First-principles data

orthorhombic iron tetrafluoride in P2₁2₁2₁, no. 19
functional: r2SCAN+U
shear modulus: 20.7 GPa
Young's modulus: 50.5 GPa
Poisson ratio: 0.22
density: 3.56 g/cm³
hydrostatic bulk modulus: 28.8 GPa
universal anisotropy index: 1.7